According to r²SCAN, intermetallic Co7Ni (space group Fm-3m, No. 225) has a shear modulus of 95 GPa and a Young's modulus of 247 GPa.

According to r²SCAN, LiCa4B3N6 (space group Im-3m) has a bulk modulus of 92 GPa.

According to r²SCAN, the (001) face of Y8As3S4 (space group C2/m, No. 12) has a surface energy of 0.7 J/m2.

At the r2SCAN+rVV10 level, LiVP2Se6 (space group C2, No. 5) shows an exfoliation energy of 16.9 meV/Å².

According to QSGW with the vertex, ordered Sn0.125Ge0.875Te (space group R3m, No. 160) has a band gap by QSGW with the vertex of 0.58 eV.

According to r²SCAN, intermetallic LaPdCu (space group P-62m, No. 189) has a surface energy of the lowest termination of the easiest face of 1.01 J/m².

At the r²SCAN level, Li3Mg5PbBi3 (space group R3m) shows a shear modulus of 27 GPa and a Young's modulus of 65 GPa.

According to r²SCAN, silver magnesium tin telluride (Ag2MgSnTe4) (space group I-42m, No. 121) has a formation energy of -0.4 eV/atom.

According to r²SCAN, BaPd2Ga (space group Pmmn) has a formation energy of -0.7 eV/atom.

According to r²SCAN, yttrium nickel germanide (Y4Ni3Ge) (space group Pmm2, No. 25) has a root-mean-square Fermi velocity of 3.05 10⁵ m/s, a plasma frequency along a of 3.25 eV, a plasma frequency along b of 3.45 eV and a plasma frequency along c of 1.70 eV.

According to r2SCAN+D4, ZnSb2Te4 (space group R-3m, No. 166) has a magnetic moment of 0.0 μB/atom.

According to r²SCAN, La3Pd4Ga4 (space group Immm) has a magnetic moment of 0.0 μB/atom.

According to RPBE, the (010) surface of Mn6Co5Ga (space group Cmmm) has an adsorption energy of O by RPBE of -0.86 eV, an adsorption energy of C by RPBE of 1.20 eV and an adsorption energy of C less that of O by RPBE of 2.06 eV.

At the r²SCAN level, Ir2AlGe2 (space group P-3m1) shows a formation energy of -0.4 eV/atom.

According to r²SCAN, the (001) face of lanthanum indium aluminum antimonide (LaIn3Al8Sb12) (space group P1, No. 1) has a surface energy of 0.5 J/m2.

According to r²SCAN, platinum gallium phosphide (Pt5GaP) (space group P4/mmm, No. 123) has a shear modulus of 73 GPa and a Young's modulus of 198 GPa.